{"compound": "ZrTi3O8", "space_group": "P-4m2", "system": "-3.6% biaxial strain in the (110) plane, other dimensions held", "method": "GW (G₀W₀@PBEsol)", "calculated band gap [eV]": 3.72}